Simulation summary

1. gaseous WBr3, name: tungsten tribromide: binary-encounter-Bethe (BEB) theory on Hartree-Fock orbitals with an ωB97M-V threshold (remark: not checked against measurements; Hartree-Fock's electronic state may differ from DFT's) total electron-impact ionization cross section at 70 eV 16.2 Å², total electron-impact ionization cross section at 100 eV 15.2 Å², total electron-impact ionization cross section at 200 eV 11.6 Å², total electron-impact ionization cross section at 500 eV 6.58 Å², total electron-impact ionization cross section at 1000 eV 3.94 Å²
2. gaseous Hf(OMe)4(AsH3), name: (arsine)tetramethoxohafnium: binary-encounter-Bethe (BEB) theory on Hartree-Fock orbitals with an ωB97M-V threshold (remark: not checked against measurements; Hartree-Fock's electronic state may differ from DFT's) total electron-impact ionization cross section at 70 eV 25.5 Å², total electron-impact ionization cross section at 100 eV 25.3 Å², total electron-impact ionization cross section at 200 eV 20.7 Å², total electron-impact ionization cross section at 500 eV 12.4 Å², total electron-impact ionization cross section at 1000 eV 7.57 Å²
3. gaseous SnBrI3, name: bromotriiodotin: binary-encounter-Bethe (BEB) theory on Hartree-Fock orbitals with an ωB97M-V threshold (remark: not checked against measurements) total electron-impact ionization cross section at 70 eV 21.7 Å², total electron-impact ionization cross section at 100 eV 19.9 Å², total electron-impact ionization cross section at 200 eV 14.4 Å², total electron-impact ionization cross section at 500 eV 7.87 Å², total electron-impact ionization cross section at 1000 eV 4.63 Å²
4. gaseous tBuNHNH2, name: tert-butylhydrazine: binary-encounter-Bethe (BEB) theory on Hartree-Fock orbitals with an ωB97M-V threshold (remark: not checked against measurements) total electron-impact ionization cross section at 70 eV 15.5 Å², total electron-impact ionization cross section at 100 eV 15.2 Å², total electron-impact ionization cross section at 200 eV 12.2 Å², total electron-impact ionization cross section at 500 eV 7.19 Å², total electron-impact ionization cross section at 1000 eV 4.37 Å²
5. gaseous RuBr(CO)3, name: bromotricarbonylruthenium: binary-encounter-Bethe (BEB) theory on Hartree-Fock orbitals with an ωB97M-V threshold (remark: not checked against measurements; Hartree-Fock's electronic state may differ from DFT's) total electron-impact ionization cross section at 70 eV 16.2 Å², total electron-impact ionization cross section at 100 eV 16.1 Å², total electron-impact ionization cross section at 200 eV 13.3 Å², total electron-impact ionization cross section at 500 eV 8.12 Å², total electron-impact ionization cross section at 1000 eV 5.01 Å²
6. gaseous SiMeF, name: fluoro(methyl)silicon: binary-encounter-Bethe (BEB) theory on Hartree-Fock orbitals with an ωB97M-V threshold (remark: not checked against measurements) total electron-impact ionization cross section at 70 eV 6.97 Å², total electron-impact ionization cross section at 100 eV 6.79 Å², total electron-impact ionization cross section at 200 eV 5.43 Å², total electron-impact ionization cross section at 500 eV 3.23 Å², total electron-impact ionization cross section at 1000 eV 1.97 Å²
7. gaseous ZnCl(StBu), name: (tert-butanethiolato)chlorozinc: binary-encounter-Bethe (BEB) theory on Hartree-Fock orbitals with an ωB97M-V threshold (remark: not checked against measurements) total electron-impact ionization cross section at 70 eV 19.4 Å², total electron-impact ionization cross section at 100 eV 18.9 Å², total electron-impact ionization cross section at 200 eV 15.0 Å², total electron-impact ionization cross section at 500 eV 8.99 Å², total electron-impact ionization cross section at 1000 eV 5.53 Å²
8. gaseous Ir(hfac)(CO)2, name: dicarbonyl(hexafluoroacetylacetonato)iridium: binary-encounter-Bethe (BEB) theory on Hartree-Fock orbitals with an ωB97M-V threshold (remark: not checked against measurements; Hartree-Fock's electronic state may differ from DFT's) total electron-impact ionization cross section at 70 eV 23.3 Å², total electron-impact ionization cross section at 100 eV 24.6 Å², total electron-impact ionization cross section at 200 eV 22.0 Å², total electron-impact ionization cross section at 500 eV 14.2 Å², total electron-impact ionization cross section at 1000 eV 8.99 Å²
9. gaseous WSF3, name: trifluorosulfidotungsten: binary-encounter-Bethe (BEB) theory on Hartree-Fock orbitals with an ωB97M-V threshold (remark: not checked against measurements; Hartree-Fock's electronic state may differ from DFT's) total electron-impact ionization cross section at 70 eV 9.30 Å², total electron-impact ionization cross section at 100 eV 9.53 Å², total electron-impact ionization cross section at 200 eV 8.22 Å², total electron-impact ionization cross section at 500 eV 5.20 Å², total electron-impact ionization cross section at 1000 eV 3.26 Å²
10. gaseous SiH3(NEtMe), name: (ethylmethylamino)silane: binary-encounter-Bethe (BEB) theory on Hartree-Fock orbitals with an ωB97M-V threshold (remark: not checked against measurements) total electron-impact ionization cross section at 70 eV 14.4 Å², total electron-impact ionization cross section at 100 eV 14.0 Å², total electron-impact ionization cross section at 200 eV 10.9 Å², total electron-impact ionization cross section at 500 eV 6.34 Å², total electron-impact ionization cross section at 1000 eV 3.82 Å²
11. gaseous Te(OMe)2, name: dimethoxotellurium: binary-encounter-Bethe (BEB) theory on Hartree-Fock orbitals with an ωB97M-V threshold (remark: not checked against measurements) total electron-impact ionization cross section at 70 eV 12.9 Å², total electron-impact ionization cross section at 100 eV 12.7 Å², total electron-impact ionization cross section at 200 eV 10.1 Å², total electron-impact ionization cross section at 500 eV 6.01 Å², total electron-impact ionization cross section at 1000 eV 3.65 Å²
12. gaseous CFI, name: fluoroiodomethylene: binary-encounter-Bethe (BEB) theory on Hartree-Fock orbitals with an ωB97M-V threshold (remark: not checked against measurements) total electron-impact ionization cross section at 70 eV 7.52 Å², total electron-impact ionization cross section at 100 eV 7.20 Å², total electron-impact ionization cross section at 200 eV 5.63 Å², total electron-impact ionization cross section at 500 eV 3.30 Å², total electron-impact ionization cross section at 1000 eV 2.00 Å²
13. gaseous GeCl2(NEtMe), name: dichloro(ethylmethylamido)germanium: binary-encounter-Bethe (BEB) theory on Hartree-Fock orbitals with an ωB97M-V threshold (remark: not checked against measurements; its ionization threshold is unsure) total electron-impact ionization cross section at 70 eV 19.0 Å², total electron-impact ionization cross section at 100 eV 18.4 Å², total electron-impact ionization cross section at 200 eV 14.4 Å², total electron-impact ionization cross section at 500 eV 8.35 Å², total electron-impact ionization cross section at 1000 eV 5.03 Å²
14. gaseous VBr2, name: vanadium dibromide: binary-encounter-Bethe (BEB) theory on Hartree-Fock orbitals with an ωB97M-V threshold (remark: not checked against measurements; Hartree-Fock's electronic state may differ from DFT's; may be too high, from the shift of the highest orbital) total electron-impact ionization cross section at 70 eV 12.9 Å², total electron-impact ionization cross section at 100 eV 12.0 Å², total electron-impact ionization cross section at 200 eV 9.03 Å², total electron-impact ionization cross section at 500 eV 5.15 Å², total electron-impact ionization cross section at 1000 eV 3.09 Å²
15. gaseous Hf(SiCl3)Cl3, name: trichloro(trichlorosilyl)hafnium: binary-encounter-Bethe (BEB) theory on Hartree-Fock orbitals with an ωB97M-V threshold (remark: not checked against measurements; Hartree-Fock's electronic state may differ from DFT's) total electron-impact ionization cross section at 70 eV 23.5 Å², total electron-impact ionization cross section at 100 eV 22.6 Å², total electron-impact ionization cross section at 200 eV 17.6 Å², total electron-impact ionization cross section at 500 eV 10.2 Å², total electron-impact ionization cross section at 1000 eV 6.10 Å²
16. gaseous GaMe(OMe)2, name: dimethoxo(methyl)gallium: binary-encounter-Bethe (BEB) theory on Hartree-Fock orbitals with an ωB97M-V threshold (remark: not checked against measurements) total electron-impact ionization cross section at 70 eV 14.0 Å², total electron-impact ionization cross section at 100 eV 14.1 Å², total electron-impact ionization cross section at 200 eV 11.7 Å², total electron-impact ionization cross section at 500 eV 7.26 Å², total electron-impact ionization cross section at 1000 eV 4.54 Å²